* Hf5TaGeC3 (P3m1): PBEsol density of states within about 0.2 eV of the Fermi energy 0.491 states/eV per atom